Simulation summary

Formula & Method & Remark & Adsorption energy at the step's foot, from the free atom (negative if bound) [eV] \\
\hline
single In adatom at an A step (with a square microfacet) of Pt(111) & r2SCAN+rVV10 & this method missed its lab check on metal adatoms; the slab's magnetism may be an artefact & -4.916 \\
single Zr adatom at an A step (with a square microfacet) of Al(111) & r2SCAN+rVV10 & this method missed its lab check on metal adatoms; the adatom is metastable, as it's lower once it enters or rearranges the surface & -5.295 \\
individual Mo adatom at the Pd(111) B-step with triangular microfacets & GGA-PBEsol & the same calculation in r2SCAN+rVV10 missed its lab check on metal adatoms; the adatom is metastable, as it's lower once it enters or rearranges the surface; the program warned about an electronic state; functionals disagree on its spin & -6.085 \\
single In adatom at an A step (with a square microfacet) of Zn(0001) & r2SCAN+rVV10 & this method missed its lab check on metal adatoms & -2.697 \\
single W adatom at an A step (with a square microfacet) of Ir(111) & GGA-PBEsol & the same calculation in r2SCAN+rVV10 missed its lab check on metal adatoms & -9.181 \\
individual Co adatom at the Ag(111) B-step with triangular microfacets & RPBE & the same calculation in r2SCAN+rVV10 missed its lab check on metal adatoms & -2.449 \\
individual Mn adatom at the Rh(111) B-step with triangular microfacets & GGA-PBEsol & the same calculation in r2SCAN+rVV10 missed its lab check on metal adatoms & -4.738 \\